DFT results

We ran PBEsol on the band of the symmetric C-H stretch of CH3 bonded to Ga (one mode per cell) at the reacting site after the step O-GaMe2* + H2O → O-GaMe(OH)* + CH4 (earlier: GaMe3 binds at O-H and loses Me as CH4) on amorphous InGaZnO4 with 6.9 OH per nm² (1.2 nm² cell) (remark: not checked against measurements; one small patch, and a learned potential made the glass; the product may have lower forms; rough, from few k-points) and found that its in-plane infrared intensity I_x + I_y per cell is 0.1 km/mol.
When the band of the symmetric Mo-C stretch of CH3 bonded to three Mo (mixed with the rock of CH3 bonded to three Mo; one mode per cell) at the reacting site before the step Me* → CH2* + H* (earlier: Me is adsorbed alone) on pristine Mo(110) (1.1 nm² cell) is calculated with PBEsol (remark: not checked against measurements), the surface-normal component of the infrared intensity per cell is 0.0 km/mol.
When the band of the wag of NH2 bonded to Hf and Si (mixed with the Si-N stretch of NH bonded to Hf and Si; the higher in wavenumber of 2 such; 2 modes per cell) at the reacting site after the step N-H* + N-HfCl3* → (N)2HfCl2* + HCl (earlier: HfCl4 binds at N-H and loses Cl as HCl) on β-Si3N4(0001) with 6.0 NH2 and 6.0 NH per nm² (1.5 nm² cell) is calculated with rev-vdW-DF2 (remark: not checked against measurements; the product may have lower forms), the surface-normal component of the infrared intensity per cell is 95 km/mol.
When the band of the bend of NH bonded to three Al (the 3rd highest in wavenumber of 3 such; 2 modes per cell) at the reacting site after the step O-H* + MoO2Cl2 → O-MoO2Cl* + HCl on (10-10) face of AlN whose topmost Al atoms each carry one OH and whose topmost N atoms each carry one H (0.9 nm² cell) is calculated with rev-vdW-DF2 (remark: not checked against measurements; the product may have lower forms), the surface-normal component of the infrared intensity per cell is 39 km/mol.
When the band of the bend of SiH bonded to three Si (8 modes per cell) at the reacting site after the step Si-H* + MoOCl4 → Si-MoOCl3* + HCl on 2×1-reconstructed (100) face of silicon with one hydrogen atom chemisorbed on every dimer atom (1.2 nm² cell) is calculated with rev-vdW-DF2 (remark: not checked against measurements; the product may have lower forms), the surface-normal component of the infrared intensity per cell is 0.4 km/mol.
We ran rev-vdW-DF2 on the band of the rock of CH3 bonded to N (the highest in wavenumber of 3 such; one mode per cell) at the reacting site after the step SiMe3(NMe2) → SiMe3* + NMe2* on bare Cu(111) (0.9 nm² cell) (remark: not checked against measurements; the product may have lower forms) and found that its surface-normal component of the infrared intensity per cell is 1.1 km/mol.
We ran HSE06-D3(BJ) on the band of the Si-O stretch of O bonded to Hf and Si (mixed with the Hf-O stretch of O bonded to Hf and Si; one mode per cell) at the reacting site before the step O-HfBr3* + H2S → O-HfBr2(SH)* + HBr (earlier: HfBr4 binds at O-H and loses Br as HBr) on α-cristobalite SiO2(101) slab bearing 4.9 single silanols (≡Si-OH) per square nanometer of surface (1.6 nm² cell) (remark: not checked against measurements) and found that its surface-normal component of the infrared intensity per cell is 380 km/mol.
We ran rev-vdW-DF2 on the band of the bend of OH bonded to two Al (the 3rd highest in wavenumber of 3 such; 2 modes per cell) at the reacting site after the step Ru(dmbd)(CO)3 → Ru(dmbd)(CO)2* + CO (dmbd = 2,3-dimethylbutadiene) on surface-hydroxylated α-Al2O3(0001) with bridge-bonded OH at an areal density of 15.3 nm⁻² (1.4 nm² cell) (remark: not checked against measurements; the product may have lower forms; less sure, as it couples to atoms that were held) and found that its surface-normal component of the infrared intensity per cell is 22 km/mol.
When the band of the antisymmetric C-H stretch of CH3 bonded to N (the 3rd highest in wavenumber of 3 such; 2 modes per cell) at the reacting site after the step SiMe2(NMe2)2 → SiMe2(NMe2)* + NMe2* on clean (-111) facet of m-HfO2 (1.3 nm² cell) is calculated with rev-vdW-DF2 (remark: not checked against measurements; the product may have lower forms), the surface-normal component of the infrared intensity per cell is 30 km/mol.
We ran PBEsol on the band of the bend of CH bonded to two C and Ir (mixed with the C-C stretch of CH bonded to two C and Ir; the 4th highest in wavenumber of 6 such; one mode per cell) at the reacting site after the step RuCp2 → Ru(C5H5)* + C5H5* on Ir(111) + 1/4 ML O (fcc hollows, 2×2) (1.0 nm² cell) (remark: not checked against measurements; the product may have lower forms) and found that its surface-normal component of the infrared intensity per cell is 0.4 km/mol.
We ran PBEsol on the band of the skeletal bend at C bonded to three C, Pt and Ru (mixed with the skeletal bend at CH bonded to two C and Pt; Ru-C stretch of CH2 bonded to C and Ru; the 3rd highest in wavenumber of 4 such; one mode per cell) at the reacting site after the step Pt(MeCp)Me3 → C9H15Pt* + H* (Pt(MeCp)Me3 dissociates at a C-H bond of the ring's methyl) on Ru(0001) with a (2×2) O adlayer at quarter-monolayer coverage in hcp hollows (1.0 nm² cell) (remark: not checked against measurements; the product may have lower forms) and found that its surface-normal component of the infrared intensity per cell is 6.7 km/mol.
When the band of the Hf-S stretch of S bonded to Ge and Hf (mixed with the Ge-S stretch of S bonded to Ge and Hf; one mode per cell) at the reacting site after the step S-H* + HfCl4 → S-HfCl3* + HCl on Ge(100)-(2×1) surface made up of H–Ge–Ge–SH dimers with all SH groups on one side of the row (1.3 nm² cell) is calculated with PBEsol (remark: not checked against measurements; the product may have lower forms), the surface-normal component of the infrared intensity per cell is 0.4 km/mol.
We ran rev-vdW-DF2 on the band of the Ni-O stretch of O bonded to Mo and Ni (2 modes per cell) at the reacting site after the step MoO2Cl2 → MoO2Cl* + Cl* on pristine Ni(111) (0.8 nm² cell) (remark: not checked against measurements; the product may have lower forms) and found that its surface-normal component of the infrared intensity per cell is 2.0 km/mol.